Simulation summary

compound & case & theory & remark & result \\
\hline
amorphous SiO2 with 4.1 Si-CH3 per nm² & C atom (in a molecule with no bond to the surface; bonded to 3 H and C; 1.5 Å above the adsorbate-free surface's top heavy atom) of intact adsorbed (3-aminopropyl)triethoxysilane, coverage 0.69 per nm² & PBEsol ΔSCF on r²SCAN+rVV10 geometries & not checked against measurements; one small patch, and a learned potential made the glass & core-level C 1s binding-energy shift (relative to C bonded to 3 H and C in gaseous APTES) -0.93 eV \\
uncovered (0001) face of ruthenium & C atom (bonded to H, 2 C and Ru; one of 5 alike) of intact adsorbed RuCpEt(CO)2, coverage 0.99 per nm² & RPBE ΔSCF on r²SCAN+rVV10 geometries & not checked against measurements; at best metastable, as a reacted form is lower & core-level C 1s binding-energy shift (relative to C bonded to H, 2 C and Ru in gaseous RuCpEt(CO)2, after adding the adsorbate-free surface's work function) -1.30 eV \\
clean (-111) face of HfO$_2$ in the monoclinic phase & C atom (bonded to 3 H and In; C-In 2.16 Å) of intact adsorbed InMe3, coverage 0.76 per nm² & HSE06 ΔSCF on r²SCAN+rVV10 geometries & not checked against measurements & core-level C 1s binding-energy shift (relative to C bonded to 3 H and In in gaseous InMe3) -0.77 eV \\